At the r²SCAN+rVV10 level, Cs$_{4}$RbBr$_{5}$ [Immm] shows a number of electrons in occupied 5p states per Cs atom of 6.0, a centre of gravity of the occupied Cs 5p states with respect to the top of the valence band of -6.23 eV, a number of electrons in occupied 4p states per Rb atom of 6.0, a centre of gravity of the occupied Rb 4p states with respect to the top of the valence band of -8.83 eV, a number of electrons in occupied 4p states per Br atom of 5.8 and a centre of gravity of the occupied Br 4p states with respect to the top of the valence band of -0.30 eV. At the r²SCAN+rVV10 level, Tl$_{2}$AcSbTe$_{4}$ [P2/m] shows a number of electrons in occupied 5s states per Sb atom of 1.9, a centre of gravity of the occupied Sb 5s states with respect to the top of the valence band of -9.04 eV, a number of electrons in occupied 5p states per Sb atom of 2.6, a number of electrons in occupied 5s states per Te atom of 1.7, a centre of gravity of the occupied Te 5s states with respect to the top of the valence band of -10.89 eV and a number of electrons in occupied 5p states per Te atom of 4.4. At the r²SCAN+U level, YCrF$_{6}$ [Fm$\bar{3}$m] shows a number of electrons in occupied 4d states per Y atom of 0.9, a centre of gravity of the occupied Y 4d states with respect to the top of the valence band of -4.09 eV, a number of electrons in occupied 3d states per Cr atom of 3.8, a centre of gravity of the occupied Cr 3d states with respect to the top of the valence band of -2.01 eV, a number of electrons in occupied 2p states per F atom of 5.6 and a centre of gravity of the occupied F 2p states with respect to the top of the valence band of -3.53 eV. At the r²SCAN+U level, BaNdCo$_{2}$O$_{5}$ [P4/mmm] shows a number of electrons in occupied 5p states per Ba atom of 5.9, a Ba 5p-band center vs. E$_{F}$ (occupied states) of -11.24 eV, a number of electrons in occupied 5d states per Nd atom of 1.3, a Nd 5d-band center vs. E$_{F}$ (occupied states) of -3.40 eV, a number of electrons in occupied 3d states per Co atom of 7.1 and a Co 3d-band center vs. E$_{F}$ (occupied states) of -3.27 eV. According to r²SCAN+U, Ba$_{3}$Fe$_{2}$ScO$_{9}$ [P$\bar{3}$m1] has a number of electrons in occupied 5p states per Ba atom of 5.9, a Ba 5p-band center vs. E$_{F}$ (occupied states) of -9.94 eV, a number of electrons in occupied 3d states per Fe atom of 5.6, a Fe 3d-band center vs. E$_{F}$ (occupied states) of -5.59 eV, a number of electrons in occupied 3d states per Sc atom of 1.3 and a Sc 3d-band center vs. E$_{F}$ (occupied states) of -2.59 eV. According to r²SCAN, K2TaF7 [Pnma] has a number of electrons in occupied 3p states per K atom of 6.0, a centre of gravity of the occupied K 3p states with respect to the top of the valence band of -9.08 eV, a number of electrons in occupied 5d states per Ta atom of 2.0, a centre of gravity of the occupied Ta 5d states with respect to the top of the valence band of -3.27 eV, a number of electrons in occupied 2p states per F atom of 5.6 and a centre of gravity of the occupied F 2p states with respect to the top of the valence band of -1.58 eV. At the r²SCAN level, Sm$_{3}$CoAlS$_{7}$ [P6$_{3}$] shows a number of electrons in occupied 5d states per Sm atom of 1.8, a number of electrons in occupied 3d states per Co atom of 7.4, a centre of gravity of the occupied Co 3d states with respect to the top of the valence band of -2.45 eV, a number of electrons in occupied 3p states per Al atom of 1.6, a number of electrons in occupied 3p states per S atom of 4.8 and a centre of gravity of the occupied S 3p states with respect to the top of the valence band of -2.53 eV. At the r²SCAN level, Gd$_{2}$RuO$_{6}$ [C2/c] shows a number of electrons in occupied 2p states per O atom of 4.8 and a centre of gravity of the occupied O 2p states with respect to the top of the valence band of -2.96 eV. According to r²SCAN, CaMgIn3 [I-4m2] has a number of electrons in occupied 5s states per In atom of 1.2, an In 5s-band center vs. E$_{F}$ (occupied states) of -6.23 eV, a number of electrons in occupied 5p states per In atom of 2.7 and an In 5p-band center vs. E$_{F}$ (occupied states) of -2.76 eV. According to r²SCAN+rVV10, CsN2F [C2/m] has a number of electrons in occupied 5p states per Cs atom of 6.0, a centre of gravity of the occupied Cs 5p states with respect to the top of the valence band of -5.89 eV, a number of electrons in occupied 2p states per N atom of 3.0, a centre of gravity of the occupied N 2p states with respect to the top of the valence band of -6.19 eV, a number of electrons in occupied 2p states per F atom of 5.9 and a centre of gravity of the occupied F 2p states with respect to the top of the valence band of -0.58 eV. At the r²SCAN+rVV10 level, Ag$_{3}$HfS$_{4}$ [P$\bar{4}$3m] shows a number of electrons in occupied 4d states per Ag atom of 9.7, an Ag 4d-band center vs. E$_{F}$ (occupied states) of -3.42 eV, a number of electrons in occupied 5d states per Hf atom of 3.0, a number of electrons in occupied 3p states per S atom of 4.7 and a S 3p-band center vs. E$_{F}$ (occupied states) of -2.40 eV. At the r²SCAN level, CsAg(NO3)2 [C2/m] shows a number of electrons in occupied 2p states per O atom of 4.5 and a centre of gravity of the occupied O 2p states with respect to the top of the valence band of -3.79 eV. At the r²SCAN+rVV10 level, Bi2Te3-type In2Te3 [R-3m] shows a number of electrons in occupied 5s states per In atom of 1.2, an In 5s-band center vs. E$_{F}$ (occupied states) of -5.62 eV, a number of electrons in occupied 5p states per In atom of 1.8, a number of electrons in occupied 5s states per Te atom of 1.7, a Te 5s-band center vs. E$_{F}$ (occupied states) of -10.79 eV and a number of electrons in occupied 5p states per Te atom of 4.3. At the r²SCAN level, Sr$_{2}$Ir$_{3}$PdAs$_{4}$ [P$\bar{4}$m2] shows a number of electrons in occupied 5d states per Ir atom of 8.1, an Ir 5d-band center vs. E$_{F}$ (occupied states) of -2.95 eV, a number of electrons in occupied 4d states per Pd atom of 9.3, a Pd 4d-band center vs. E$_{F}$ (occupied states) of -3.45 eV, a number of electrons in occupied 4s states per As atom of 1.7 and an As 4s-band center vs. E$_{F}$ (occupied states) of -11.98 eV. According to r²SCAN, Bi$_{14}$MoO$_{24}$ [I4/m] has a number of electrons in occupied 2p states per O atom of 5.0 and a centre of gravity of the occupied O 2p states with respect to the top of the valence band of -2.31 eV. According to r²SCAN+rVV10, ScInSnF6 [P3m1] has a number of electrons in occupied 5s states per Sn atom of 1.7, a centre of gravity of the occupied Sn 5s states with respect to the top of the valence band of -4.19 eV, a number of electrons in occupied 5p states per Sn atom of 0.8, a centre of gravity of the occupied Sn 5p states with respect to the top of the valence band of -4.40 eV, a number of electrons in occupied 2p states per F atom of 5.6 and a centre of gravity of the occupied F 2p states with respect to the top of the valence band of -4.71 eV. According to r²SCAN, SrCaMg$_{2}$In$_{4}$ [R$\bar{3}$m] has a number of electrons in occupied 5s states per In atom of 1.5, an In 5s-band center vs. E$_{F}$ (occupied states) of -5.31 eV, a number of electrons in occupied 5p states per In atom of 2.8 and an In 5p-band center vs. E$_{F}$ (occupied states) of -2.10 eV. According to r²SCAN+U+rVV10, Ag$_{3}$MnBr$_{7}$ [Cm] has a number of electrons in occupied 4d states per Ag atom of 9.7, an Ag 4d-band center vs. E$_{F}$ (occupied states) of -3.10 eV, a number of electrons in occupied 3d states per Mn atom of 5.2, a Mn 3d-band center vs. E$_{F}$ (occupied states) of -3.72 eV, a number of electrons in occupied 4p states per Br atom of 5.5 and a Br 4p-band center vs. E$_{F}$ (occupied states) of -2.38 eV. According to r²SCAN, CoNiZn$_{6}$ [I4/mmm] has a number of electrons in occupied 3d states per Co atom of 8.0, a Co 3d-band center vs. E$_{F}$ (occupied states) of -2.19 eV, a number of electrons in occupied 3d states per Ni atom of 9.1, a Ni 3d-band center vs. E$_{F}$ (occupied states) of -1.73 eV, a number of electrons in occupied 3d states per Zn atom of 10 and a Zn 3d-band center vs. E$_{F}$ (occupied states) of -7.82 eV. At the r²SCAN+rVV10 level, TlTmCdCl$_{6}$ [P$\bar{3}$1c] shows a number of electrons in occupied 6s states per Tl atom of 2.0, a centre of gravity of the occupied Tl 6s states with respect to the top of the valence band of -2.61 eV, a number of electrons in occupied 6p states per Tl atom of 0.7, a number of electrons in occupied 5d states per Tm atom of 1.7, a number of electrons in occupied 4d states per Cd atom of 10 and a centre of gravity of the occupied Cd 4d states with respect to the top of the valence band of -6.97 eV. According to r²SCAN+rVV10, CsK$_{2}$At$_{3}$ [P$\bar{3}$m1] has a number of electrons in occupied 5p states per Cs atom of 6.0, a centre of gravity of the occupied Cs 5p states with respect to the top of the valence band of -7.38 eV, a number of electrons in occupied 3p states per K atom of 6.0, a centre of gravity of the occupied K 3p states with respect to the top of the valence band of -12.64 eV, a number of electrons in occupied 6p states per At atom of 5.7 and a centre of gravity of the occupied At 6p states with respect to the top of the valence band of -0.56 eV. At the r²SCAN level, Rh2AuGe4 [R-3m] shows a number of electrons in occupied 4p states per Ge atom of 2.6 and a Ge 4p-band center vs. E$_{F}$ (occupied states) of -3.85 eV. At the r²SCAN+U+rVV10 level, C4H8O8V [Aea2] shows a number of electrons in occupied 2p states per O atom of 4.7 and a centre of gravity of the occupied O 2p states with respect to the top of the valence band of -4.48 eV. At the r²SCAN level, Cr$_{2}$Mn$_{4}$Zn$_{3}$N$_{3}$ [C2/c] shows a number of electrons in occupied 2p states per N atom of 4.4 and a N 2p-band center vs. E$_{F}$ (occupied states) of -5.42 eV. At the r²SCAN+rVV10 level, K2LaP2S7 [P21/c] shows a number of electrons in occupied 3p states per S atom of 4.7 and a centre of gravity of the occupied S 3p states with respect to the top of the valence band of -2.04 eV. According to r²SCAN, Ag$_{3}$In [Pmmn] has a number of electrons in occupied 4d states per Ag atom of 9.8, an Ag 4d-band center vs. E$_{F}$ (occupied states) of -5.06 eV, a number of electrons in occupied 5s states per In atom of 1.4, an In 5s-band center vs. E$_{F}$ (occupied states) of -5.92 eV, a number of electrons in occupied 5p states per In atom of 2.6 and an In 5p-band center vs. E$_{F}$ (occupied states) of -3.18 eV. According to r²SCAN+U, AgMnPO$_{4}$ [P$\bar{1}$] has a number of electrons in occupied 2p states per O atom of 5.1 and a centre of gravity of the occupied O 2p states with respect to the top of the valence band of -4.21 eV. At the r²SCAN level, V$_{6}$PtGa [Pm$\bar{3}$] shows a number of electrons in occupied 3d states per V atom of 4.0, a V 3d-band center vs. E$_{F}$ (occupied states) of -1.66 eV, a number of electrons in occupied 5d states per Pt atom of 8.7, a Pt 5d-band center vs. E$_{F}$ (occupied states) of -4.93 eV, a number of electrons in occupied 4s states per Ga atom of 1.2 and a Ga 4s-band center vs. E$_{F}$ (occupied states) of -7.49 eV. At the r²SCAN+U level, Ni$_{2}$Fe$_{3}$Sb(PO$_{4}$)$_{6}$ [R3] shows a number of electrons in occupied 3d states per Ni atom of 8.2, a centre of gravity of the occupied Ni 3d states with respect to the top of the valence band of -2.93 eV, a number of electrons in occupied 3d states per Fe atom of 5.6, a centre of gravity of the occupied Fe 3d states with respect to the top of the valence band of -5.60 eV, a number of electrons in occupied 5s states per Sb atom of 0.7 and a centre of gravity of the occupied Sb 5s states with respect to the top of the valence band of -10.45 eV. At the r²SCAN level, BaRhIn3 [Pnma] shows a number of electrons in occupied 5p states per In atom of 2.2 and an In 5p-band center vs. E$_{F}$ (occupied states) of -2.65 eV. At the r²SCAN level, Sc2Cu3Ag [P4mm] shows a number of electrons in occupied 3d states per Sc atom of 2.0, a Sc 3d-band center vs. E$_{F}$ (occupied states) of -2.04 eV, a number of electrons in occupied 3d states per Cu atom of 9.7, a Cu 3d-band center vs. E$_{F}$ (occupied states) of -3.19 eV, a number of electrons in occupied 4d states per Ag atom of 9.7 and an Ag 4d-band center vs. E$_{F}$ (occupied states) of -5.46 eV. According to r²SCAN, Zr2Mn3Ir [R-3m] has a number of electrons in occupied 4d states per Zr atom of 3.2, a Zr 4d-band center vs. E$_{F}$ (occupied states) of -2.10 eV, a number of electrons in occupied 3d states per Mn atom of 5.6, a Mn 3d-band center vs. E$_{F}$ (occupied states) of -2.84 eV, a number of electrons in occupied 5d states per Ir atom of 8.0 and an Ir 5d-band center vs. E$_{F}$ (occupied states) of -3.34 eV.